Calculated properties

At the r²SCAN level, Ca₃Au₂ (space group P-3m1) shows a ρλ figure of merit for c-axis transport of 17.66 10⁻¹⁶ Ω m².